With r2SCAN meta-GGA, we obtain for an unsupported Ø 1.21 nm nanowire with [110] axial orientation, made of OsAl intermetallic (Pm-3m, No. 221) (36 atoms/cell, cell formula Al₁₈Os₁₈, 300 K, I ∥ wire axis, site-projected within atomic spheres) (remark: magnetic here, unlike the bulk, perhaps spuriously; functionals differ widely on its moments) a proportion of the total ballistic conductance G_bal on atoms with reduced coordination of 69.0 %.

With r2SCAN meta-GGA, we obtain for a free-standing 0.41 nm thick (10-11) film of VSi2 (P6222) (9 atomic layers, both faces Si-terminated and cut 0.60 Å above the next Si layer, 300 K, current along [1-210], by projection on atomic spheres) (remark: magnetic here, unlike the bulk, perhaps spuriously) a G_layer/G_total (ballistic, layer 7 from the top, Si) of 2.4 %, a G_layer/G_total (ballistic, layer 8 from the top, Si) of 3.2 % and a G_layer/G_total (ballistic, layer 9 from the top, Si) of 2.1 %.

With r2SCAN meta-GGA, we obtain for an unsupported 1.12-nm-thick nanosheet with (101) faces, made of molybdenum nitride Mo₂N (I4₁/amd, No. 141) (18-atomic-layer slab, both surfaces Mo-terminated and cut 0.94 Å above the next Mo/N layer, T = 300 K, transport along [010], projected onto atomic spheres) a G_layer/G_total (ballistic, layer 7 from the top, Mo) of 9.2 %, a G_layer/G_total (ballistic, layer 8 from the top, Mo) of 6.6 % and a G_layer/G_total (ballistic, layer 9 from the top, N) of 1.0 %.